Ti3AlB4 (Pmmm), neutral B-on-Al antisite, 32-atom cell, from the pure elements by PET-OMAD-S (machine-learned potential) => E_f 1.78 eV
Ba₃TaSn₂O₉ (P2/m), neutral V_O (site 4 of 4), 30-atom cell, μi = μi(pure element) by r²SCAN => E_f 3.09 eV
Zr₄ZnGa (I422), neutral Ga_Zr, 24-atom cell, μi = μi(pure element) by GGA-PBEsol => E_f 0.39 eV
YScCSe (R3m), neutral Sc_Y, 64-atom cell, μi = μi(pure element) by r²SCAN+SOC (remark: doubtful: it includes the strain energy of another functional's geometry) => E_f 0.15 eV
CaScSe2 (P4/nmm), neutral Sc-on-Se antisite (next to 1 Ca and 5 Sc), 32-atom cell, from the pure elements by r²SCAN => E_f 6.93 eV
Fe₂ZnAl (I4/mmm), neutral Fe_Al, 36-atom cell, μi = μi(pure element) by r²SCAN => E_f 0.48 eV
Sc₃CoAl₃Sn₂ (P31m), neutral Sn_Sc, 27-atom cell, μi = μi(pure element) by PET-OMat-S (machine-learned potential) => E_f 2.24 eV
Pt₁₁Al₅ (P2/m), neutral V_Al (next to 2 Al and 10 Pt), platinum-rich, 32 atoms/cell by HSE (remark: doubtful: it includes the strain energy of another functional's geometry) => E_f 0.59 eV